Computed values

tetragonal barium hafnium sulfide (BaHfS3) (space group P4mm) | PBEsol | calculated minimum direct energy gap: 0.919 eV